crystal, symmetry, case, theory, remark, result
Sc3Ga2Al3N8, P3m1, at the lattice parameters of In3Ga2Al3N8, RPBE, -, calculated band gap 2.39 eV
YP (yttrium(III) phosphide), Fm-3m, -, SevenNet-l3i5 (machine-learned potential), -, bulk modulus 94 GPa
PdPb2, I4/mcm, +3% axial strain along [001] at fixed cross-section, PBEsol, -, density of states within about 0.2 eV of the Fermi level 0.537 states/eV per atom
wurtzite CdS, P63mc, +1% biaxial strain in the (0001) plane, Stillinger-Weber (force field), -, "energy relative to the unstrained cell 2.118 meV/atom; mean in-plane stress, positive in tension 1.344 GPa"
InCuTa2O6, R32, -, PBEsol, -, energy of formation -2.05 eV/atom
Ti2Pt2AlP, R3m, -, r²SCAN, -, hole mass (harmonic mean over directions) 0.952 m_e
Zr2Nb3CN4, Immm, on the lattice of Ti2Nb3CN4, LAK, -, calculated band gap 0.00 eV
CaTi2PAs, P3m1, 4 GPa, LDA, -, volume 18.5 Å³/atom
ordered Zr0.4Ti0.6N, R-3m, -, PBEsol, -, density of states within about 0.2 eV of the Fermi level 0.391 states/eV per atom
CdMg3S3Te, P3m1, -, PBEsol, -, volume 25.5 Å³/atom
Pb2SiC, Pmm2, "-3.6% uniaxial strain along [001], other dimensions held", LDA, -, density of states within about 0.2 eV of the Fermi level 0.341 states/eV per atom; mean Fermi velocity 9.116 10⁵ m/s
Ca2OsH6, Fm-3m, -, MACE-MPA-0 (machine-learned potential), -, volume 10.6 Å³/atom
Sr2WCrO6, Fmmm, -, r²SCAN, -, largest spin moment on one atom 2.670 μB
CsPbCl3, I4/mcm, on the lattice of CsPbBr3, LDA, -, calculated smallest direct gap 2.284 eV
MnFe3, Pm-3m, -, r2SCAN+rVV10, -, calculated band gap 0.00 eV
KAgSiF6, F-43m, -, PBE+D3(BJ), without LO-TO splitting, top optical phonon 687 cm-1